At the r2SCAN+U level, majindeite (Mg2Mo3O8) shows a S11 + S12 at 0 K of 2.51 1/TPa, a s13(0 K) of -1.05 1/TPa and a s33(0 K) of 5.08 1/TPa.
According to r2SCAN meta-GGA, monoclinic Cu1 In1 Mo2 O8 [C2/c] has an average self-force constant of Cu of 79 N/m, an average self-force constant of In of 232 N/m, an average self-force constant of Mo of 632 N/m and an average self-force constant of O of 225 N/m.
At the r2SCAN+U level, orthorhombic Al1 Cr1 O4 Zn1 [Imma] shows a formation energy per atom of -2.6 eV/atom.
According to r2SCAN+U, α-CoSO4 has a root-mean-square displacement of Co along one axis at 0 K of 0.043 angstrom, a root-mean-square displacement of S along one axis at 0 K of 0.040 angstrom and a root-mean-square displacement of O along one axis at 0 K of 0.058 angstrom.